First-principles data

DFT (r2SCAN) gives YTi2Ru3 [P4/mmm] a volume of 16 Å³/atom.
PET-MAD-S 1.6 (machine-learned potential) gives SnGeCSi5 [P222] (+3% uniaxial strain along [001]) a volume of 19 Å³/atom.
rSCAN predicts that CrIr2 [I4/mmm] (on the lattice of CrPt2) has a magnetic moment of 0.0 μB/atom.
DFT (r2SCAN) gives Al3Fe5 [Cmmm, No. 65] (ε_[001] = +0.75%, uniaxial) (remark: doubtful: it relaxed to a cell whose proportions differ from the given one's by over 8%) a calculated band gap of 0.0 eV.
rev-vdW-DF2 gives RbCuInF6 [P312] (remark: doubtful: it includes the strain energy of another functional's geometry) a formation energy of -2.3 eV/atom.
DFT (r2SCAN) predicts that Lu8Fe2InGa5 [I4/mmm] has a volume of 20 Å³/atom.
evGW0@r2SCAN predicts that BBrClI [P21/m, No. 11] ((010) in-plane biaxial strain of +1%, no out-of-plane cell relaxation) has a calculated band gap of 6.7 eV.
hybrid DFT (HSE06) gives AlO3Y [Pnma, No. 62] (+0.5% (001) biaxial strain) a calculated band gap of 7.5 eV.
OFR2 predicts that L12 Fe3Ga [Pm-3m] has a magnetic moment of 1.8 μB/atom.
OFR2 gives Fe2Mn3Pt [P3m1, No. 156] (remark: not the ground state; doubtful: it includes the strain energy of another functional's geometry) a formation energy of 0.2 eV/atom.
DFT (r2SCAN) predicts that Pt4Cu3 [I4/mmm] (remark: without LO-TO splitting) has a highest zone-center phonon of 242 cm-1.
rVV10 gives C10H4F3NO2S [P21/c, No. 14] (P = 4 GPa) (remark: without LO-TO splitting) a highest zone-center phonon of 3247 cm-1.